Computed values

Task: estimate the LAK on r2SCAN geometries result for an In atom (neighbours O at 1.99, 2.06, 2.14, 2.14 and 2.51 Å; nearest metal In at 3.13 Å; 2.62 Å from the defect) at interstitial H (charge 0; as H on metal; nearest metals Zn at 1.7 Å, In at 2.6 Å, In at 2.8 Å, In at 3.0 Å and Ga at 3.2 Å) in low-density non-crystalline InGaZnO4 (mass density 4.75 g/cm³) (remark: a learned potential made the glass; the structure isn't a minimum in HSE06; the isotropic part lacks core polarization; this form is never the stable one in HSE06).
Answer: isotropic hyperfine parameter a for In-115 -101 MHz, smallest-magnitude principal value of the ¹¹⁵In hyperfine tensor -98.0 MHz, middle eigenvalue of the In-115 hyperfine matrix (ordered by magnitude) -100 MHz and strongest principal hyperfine coupling to the indium-115 nucleus -104 MHz